First-principles data

Compound, Case, Method, Remark, Result
4H-SiC, "Si–O complex (Si_C–O_i), at a cubic (k) C lattice site, total spin moment 1 μB in the +1 charge state and 0 μB in the 0 charge state", HISS, one charge is never the lowest (negative U); such values missed their lab check, "photon energy of vertical emission on electron capture at charge +1, if radiative 1.37 eV; vertical optical transition energy for electron ionization at q = 0 3.10 eV; E_em for hole capture at q = 0 (vertical, if radiative) 0.58 eV; Franck-Condon photoionization energy for hole release from charge +1 2.31 eV"
m-HfO2, "Ti–N complex (Ti_Hf–N_i), total magnetic moment 1 μB for q = -2 and 0 μB for q = -3, metastable configuration at q = -2", DFT-r2SCAN, one charge is never the lowest (negative U); the same atoms are lower as another defect; such energies were too low in their lab check, "photon energy of vertical emission on electron capture at charge -2, if radiative 0.93 eV; vertical optical transition energy for electron ionization at q = -3 4.05 eV"